Calculated properties

inverse Heusler Fe₂CoGe | PBEsol+DMFT | maximum dynamically screened moment of a d shell in the paramagnetic state: 2.455 μB | largest instantaneous d-electron local moment: 2.681 μB
LaPt4Zn [Cmmm], Cu substituting for Zn, 1 in 6 | r2SCAN meta-GGA | substitution energy E_sub: 0.8 eV
MgZrNi₂, slab cut parallel to the (010) plane, roughly 10 angstroms thick, using the ordered phase's crystallographic axes, outermost magnesium atoms replaced by zinc | r2SCAN meta-GGA | theoretical band gap: 0.0 eV
Na₄Zn₂FeCuF₁₂ [Cm] | GGA-PBEsol | mass density: 4.089 g/cm^3 | average nearest-neighbor distance: 2.063 Å | lattice parameter a: 10.10 Å | b: 3.039 Å | c: 15.08 Å | ∠(a, c) of the conventional cell: 90.10 °
Y₂Rh₃PdIn₂ [P3m1] | GGA-PBEsol | mean density of states in a window of roughly ±0.4 eV centred on EF: 0.625 states/eV per atom
Sr₂Mg₂GaSn [Pmc2₁] | PET-OMat-S (machine-learned potential) | transverse wave speed cT in a polycrystalline solid: 2.239 km s⁻¹ | Debye temperature (elastic): 240.7 K
NiAs-type AlP [P63/mmc], Se substituting for Al, 1 in 18 | r2SCAN meta-GGA | mean density of states in a window of roughly ±0.4 eV centred on EF: 0.087 states/eV per atom
Ca₂SnTe₃ [C2/m], Bi_Sn, sublattice concentration 1/5 | HSE06 hybrid DFT | theoretical widest gap in the density of states around EF: 1.149 eV | theoretical electronic gap between occupied and empty levels: 0.000 eV